Simulation summary

crystal & space group & system & method & result \\
\hline
W3MoO12 & P4 & -0.75% biaxial strain in the (001) plane & MACE-MPA-0 (machine-learned potential) & energy relative to the unstrained cell 0.762 meV/atom; mean in-plane stress, positive in tension -1.182 GPa \\
SrCaNi$_4$As$_4$ & No. 12 & - & GGA-PBEsol & shortest distance from As to its first shell of neighbours 2.321 Å; longest distance from As to its first shell of neighbours 2.672 Å \\